bare Mo(110) versus β-Si3N4(0001) with 6.0 Cl and 6.0 NH per nm², initial uptake of MoCl5 with no inhibitor, precursor at 10 Pa
functional: transition-state theory on rev-vdW-DF2//r2SCAN+rVV10 (no better than guessing on published processes)
remark: this method missed its lab check on sticking probabilities; first steps on ideal surfaces, not a film's selectivity; the limits are for a further step that takes 1 s or no time; this approach missed its lab check on selectivity; uptake on Mo(110) may be too high
lower limit of log10 of the uptake rate on Mo(110) over that on chlorinated Si3N4 (550 °C): 13.8
upper limit of log10 of the uptake rate on Mo(110) over that on chlorinated Si3N4 (550 °C): 15.3